DFT results

At the hybrid DFT (HSE06) level, Heusler MnCo₂Sn (+2.25% shear, axes [110] and [001]) shows a calculated bandgap energy of 0.0 eV.